Computed values

According to r2SCAN, Tm4Rh7Ge6 [Im-3m, #229] has a cell volume per atom of 16.7 Å^3/atom.

At the r2SCAN level, zinc-blende GeC [F-43m] shows a magnetic moment of 0.00 μ_B/atom.